compound & space group & functional & D(E$_F$) [per eV per atom] \\
\hline
MgCu$_6$Zn$_5$ & Cmmm & r2SCAN & 0.23 \\